First-principles data

r2SCAN run on Li2Ga2Te3S [C2, #5] finished: net magnetic moment μ = 0.0 μB per atom
r²SCAN+rVV10 run on Na2PdP2 [P4/mbm, #127] finished: net magnetic moment μ = 0.0 μB per atom
r2SCAN run on KTaO2(OH)2 [Ama2] finished: net magnetic moment μ = 0.0 μB per atom
r²SCAN+rVV10 run on TaGe2 [P6222] finished: net magnetic moment μ = 0.0 μB per atom
r²SCAN+rVV10 run on Zr2S [Pnnm, #58] finished: net magnetic moment μ = 0.0 μB per atom
r2SCAN run on PdH [P6_3/mmc, #194] finished: net magnetic moment μ = 0.0 μB per atom
r2SCAN run on NbNi2Ir [Pmmn] finished: net magnetic moment μ = 0.0 μB per atom
r²SCAN+rVV10 run on PbZnTe2 [P3m1, #156] finished: net magnetic moment μ = 0.0 μB per atom
r2SCAN run on Pb2SiO4 [Imm2, #44] finished: net magnetic moment μ = 0.0 μB per atom
r2SCAN run on Ga2O3 [Cmc2_1, #36] finished: net magnetic moment μ = 0.0 μB per atom
r²SCAN+rVV10 run on CoAlCrS4 [P3m1, #156] finished: net magnetic moment μ = 0.0 μB per atom
r2SCAN run on SrPdSi3 [I4mm, #107] finished: net magnetic moment μ = 0.0 μB per atom
r2SCAN run on Zn2TiON2 [Cmc2_1, #36] finished: net magnetic moment μ = 0.0 μB per atom
r2SCAN run on SrYCuSe3 [Cmcm, #63] finished: net magnetic moment μ = 0.0 μB per atom
r²SCAN+rVV10 run on LaI5 [P2_12_12, #18] finished: net magnetic moment μ = 0.0 μB per atom
PBEsol run on KAlSi2O6 [P2_1, #4] finished: net magnetic moment μ = 0.0 μB per atom
r2SCAN run on NaNbTeS [P2_1/m, #11] finished: net magnetic moment μ = 0.0 μB per atom
r²SCAN+rVV10 run on SnGeCl2F2 [P2_1, #4] finished: net magnetic moment μ = 0.0 μB per atom
r2SCAN run on ThSbSe [Immm, #71] finished: net magnetic moment μ = 0.0 μB per atom
HSE06 run on LiGeBO4 [I-4, #82] finished: net magnetic moment μ = 0.0 μB per atom
r2SCAN run on NaLiBa2Sb2 [Pmn21] finished: net magnetic moment μ = 0.0 μB per atom
r2SCAN run on Nb4AlC3 [P63/mmc] finished: net magnetic moment μ = 0.0 μB per atom
r2SCAN run on SrReCdH7 [Imm2, #44] finished: net magnetic moment μ = 0.0 μB per atom
r²SCAN+U run on O1-NiO2 [P-3m1, #164] finished: net magnetic moment μ = 0.0 μB per atom
r2SCAN run on AgS [P-6m2, #187] finished: net magnetic moment μ = 0.0 μB per atom
PBEsol run on Ca2ZnAl3 [R-3m, #166] finished: net magnetic moment μ = 0.0 μB per atom
PBEsol run on Pd2Cu3Hg4In [P4/mmm, #123] finished: net magnetic moment μ = 0.0 μB per atom
HSE06 run on Pb2ThO4 [I4/mmm, #139] finished: net magnetic moment μ = 0.0 μB per atom
r2SCAN run on La3Mg2In [P-3m1, #164] finished: net magnetic moment μ = 0.0 μB per atom
r2SCAN run on PbZn17Sn2S17 [P3m1] finished: net magnetic moment μ = 0.0 μB per atom
HSE06+D3 run on YCu2ScTe4 [P3m1, #156] finished: net magnetic moment μ = 0.0 μB per atom
r2SCAN run on CaRh2PtB2 [Cmmm, #65] finished: net magnetic moment μ = 0.0 μB per atom